{"formula": "ordered Ag2CdSnTe3.75Se0.25", "sg": "Cm, No. 8", "xc": "HSE06", "calculated maximum bandgap in the neighbourhood of the Fermi energy [eV]": 0.601, "calculated ε(lowest unoccupied) − ε(highest occupied) [eV]": 0.601}
{"formula": "K2 Se4 Sn1 Zr1", "sg": "P2/m, No. 10", "case": "neutral native selenium interstitial, 32-atom supercell", "xc": "r²SCAN", "maximum host-atom displacement [Å]": 1.215}